Calculated properties

ωB97X-D3(BJ) predicts that gaseous W(CO)5(NH3)⁻ (doublet, anion of: amminepentacarbonyltungsten) has a maximum C-W-N angle of 180 degrees.